DFT results

formula  space group  theory  remark  result
HfPt₂Ag  P4/mmm, tetragonal  HSE06  -  volume per atom 17.0 Å³ per atom
Mo₆B₃C  Amm2, orthorhombic  SevenNet-0 (machine-learned potential)  without LO-TO splitting  highest Γ-point phonon frequency 624 cm^-1